compound  system  method  remark  ΔEB(In 1s, initial state) with respect to the pristine-film In average [eV]  initial-state In 1s core-level shift (CLS) from the same atom's binding energy in the pristine structure [eV]
amorphous InGaO_x (In/Ga = 2/1)  In atom (bonded to 4 O; to 5 O without the defect; 2.52 Å from the defect) at an O vacancy (charge +2; the missing O was bonded to 3 In and 1 Ga; nearest metals In at 2.3 Å, Ga at 2.4 Å, In at 2.5 Å, In at 3.2 Å and Ga at 3.5 Å)  r2SCAN  not checked against measurements; a learned potential made the glass; without the cell's charged background, about 0.2 eV higher per unit of positive charge; with the core hole its sign may differ  0.45  0.30
amorphous InGaO_x (In/Ga = 3/1)  In atom (bonded to 5 O; to 6 O without the defect; 2.23 Å from the defect) at an O vacancy (charge 0; the missing O was bonded to 3 In; nearest metals In at 1.6 Å, In at 2.2 Å, In at 2.6 Å, In at 2.8 Å and Ga at 3.0 Å)  r2SCAN  not checked against measurements; a learned potential made the glass; with the core hole its sign may differ  0.00  0.32